1. HfSTe, Bi_Te in a sheet, x_Bi = 25%: PBE vertical distance between the top and bottom atoms 3.508 angstrom, ⟨d_NN⟩ (dopant site, 3-fold coordination) 3.087 angstrom, per-atom area change ΔA/A_0 -2.615 %
2. InGa3AlAs5 (Cm), neutral Ga vacancy (site 3 of 3), 30-atom cell: vdW-DF-cx maximum atom-resolved spin moment 0.203 μ_B
3. YAlIn₂ (P4/mmm): PBE bulk modulus 59 GPa
4. ordered Ga₀.₅In₀.₅N(112̄0) surface (R3̄m), film thickness 9.5 Å: PBE+D3 work function Φ 4.7 eV
5. ordered Ga₀.₅Al₀.₅As₀.₅Sb₀.₅(112̄0) surface (R3m), film thickness 6.3 Å: SevenNet-0 (machine-learned potential) surface energy γ 0.4 J/m^2
6. Ga₂AlN₂P (Cm), Pᵢ⁰, 24-atom supercell, referenced to the pure elements: SevenNet-l3i5 (machine-learned potential) formation energy 2.2 eV
7. RuCoGeSi, (100) thin film, around 14 Å in thickness, indices relative to the ordered structure's axes, outermost Ge exchanged for Sn: PBE theoretical band-gap energy 0.0 eV
8. ScSbGe₂Se₅ (P3m1): PBE+rVV10L (remark: doubtful) m_e* 0.59 m_e
9. ordered Ga₀.₈Al₀.₂As(100) surface (Imm2), film thickness 4.0 Å: HSE06@PBE (remark: doubtful: the k-points may have missed a band edge, or a crossing of bands) theoretical band-gap energy 2.3 eV; vs measured: Ga0.8Al0.2As (alloy, F-43m): band gap = 1.76 eV (film, low temperature, -400 mV bias, photocurrent onset)
10. ordered Sn₀.₂₅Ge₀.₂₅Si₀.₅O₂ (P1): PBE crystal density 2.944 g cm⁻³, average nearest-neighbor distance 1.679 angstrom, cell parameter a 5.353 angstrom, unit-cell edge length b 5.574 angstrom, unit cell dimension c 7.327 angstrom, mean interatomic distance between germanium and its 4 nearest neighbouring atoms 1.757 angstrom
11. WS₂, nanosheet: PBE ionization potential (IP) 5.7 eV
12. ordered SnSe₀.₅Te₀.₅(112̄0) surface (R3̄m), film thickness 6.5 Å: PET-OMAD-S (machine-learned potential) surface energy γ 0.5 J/m^2